DFT results

Calculations on a N_O-N_O pair in theta-aluminum oxide (charge -1, spin 1/2, on the O site with 3 Al at a mean 1.79 Å and the O site with 3 Al at a mean 1.79 Å, about C2h symmetry, nucleus: Al with 3 O at 1.77 to 1.80 Å and 1 N at 1.78 Å, 1.78 Å from the atom with the most spin, mean of 4 alike) with PBEsol on HSE06 geometries (remark: this charge is never the stable one) yield a quadrupole coupling eQVzz/h of ²⁷Al of -8.22 MHz and a net spin on the atom (in its Voronoi cell) of 0.006 electrons.
Calculations on a Ge_Al-N_i pair in wurtzite aluminum nitride (charge +1, spin 1/2, about Cs symmetry, nucleus: Al with 5 N at 1.91 to 2.22 Å, 3.22 Å from the atom with the most spin) with DD-PBE0 on HSE06 geometries yield a quadrupole coupling eQVzz/h of ²⁷Al of -5.17 MHz and a net spin on the atom (in its Voronoi cell) of -0.003 electrons.